Simulation summary

We ran PBEsol on magnesium mercury telluride (MgHgTe2) (P-4m2) and found that its G_VRH is 12.46 GPa, its modulus of elasticity (Hill average) is 33.78 GPa, its Γ-point frequency of the computational cell's topmost phonon branch is 252.2 cm⁻¹, its enthalpy of mixing ΔH_mix from the F-43m end members HgTe and MgTe is 13.66 meV atom⁻¹, its Poisson's ratio (Voigt–Reuss–Hill average) is 0.355 and its polycrystalline longitudinal sound velocity is 3.076 km s⁻¹.
We ran PBEsol on manganese aluminum silicide (MnAlSi) (Pnma) and found that its G_VRH is 145.0 GPa, its modulus of elasticity (Hill average) is 345.1 GPa, its Poisson's ratio (Voigt–Reuss–Hill average) is 0.190, its polycrystalline longitudinal sound velocity is 8.591 km s⁻¹ and its isotropic aggregate VS is 5.314 km s⁻¹.
We ran MACE-MPA-0 (machine-learned potential) on the Ca-La-Al compound Ca3LaAl8 (P3m1) and found that its G_VRH is 40.03 GPa, its modulus of elasticity (Hill average) is 98.57 GPa, its C11 is 119.5 GPa, its C12 is 32.63 GPa, its C13 is 36.56 GPa and its C33 is 101.0 GPa.
When molybdenum tungsten selenide (MoWSe6) (C2/m) is calculated with PET-OMAD-S (machine-learned potential), the G_VRH is 45.24 GPa, the modulus of elasticity (Hill average) is 113.0 GPa, the Γ-point frequency of the computational cell's topmost phonon branch is 264.9 cm⁻¹, the enthalpy of mixing ΔH_mix from the Im-3 end members WSe3 and MoSe3 is 0.362 meV atom⁻¹, the Poisson's ratio (Voigt–Reuss–Hill average) is 0.249 and the polycrystalline longitudinal sound velocity is 4.320 km s⁻¹.